At the LAK ΔSCF on r2SCAN geometries level, an O atom (neighbours Zn at 1.98 Å (which has 4 O), In at 2.09 Å (6 O), In at 2.14 Å (4 O), In at 2.58 Å (5 O); 3.72 Å from the defect) at an O vacancy holding two H (charge 0; as two H on metals; the missing O was bonded to 4 In and 1 Zn; nearest metals Zn at 1.7 Å, In at 2.4 Å, In at 2.6 Å, In at 2.7 Å and In at 2.7 Å) in amorphous In-Zn-O with In:Zn = 5:1 (remark: not checked against measurements; a learned potential made the glass) shows an O 1s XPS binding energy shift vs. the mean over O atoms in the defect-free film of 0.02 eV. According to RPBE ΔSCF on r2SCAN+rVV10 geometries, a C atom (bonded to O and 2 C) of intact adsorbed hexafluoroacetylacetone (enol) on clean (001) face of TiSi2 in the C54 structure (at a coverage of 0.64/nm²) (remark: its lab check passed, but had no case like this; the thin slab distorts; the surface is metastable, as it has a lower form) has a BE(C 1s) relative to the Fermi edge with single-line experimental calibration of 286.23 eV.